Computed values

We ran r²SCAN+rVV10 on the reaction C5H7O2* + H2O → Hacac + OH* at a full inhibitor layer of acetylacetone (enol) (bound by Hacac + OH* → C5H7O2* + H2O; 2.8 per nm²) on wurtzite CoO(0001) with 5.7 bridging OH per nm² (a model of cobalt's native oxide) (1.40 nm² cell) (remark: the saddle may be that of another motion) and found that its Bader charge of the reacting H atom at the transition state is 0.60 e.
We ran PBEsol ΔSCF on r²SCAN+rVV10 geometries on a C atom (in C2H6N; bonded to 3 H and N; one of 2 alike) of reacted SiMe2(NMe2)2 (split into C4H12NSi (on Al and N) and C2H6N (on Al)) on bare AlN(10-10) (coverage 1.08 per nm²) (remark: its lab check passed, but had no case like this; other products may be lower) and found that its core-level C 1s binding energy (from the vacuum level of the adsorbate-free surface, calibrated to one measured line) is 290.14 eV.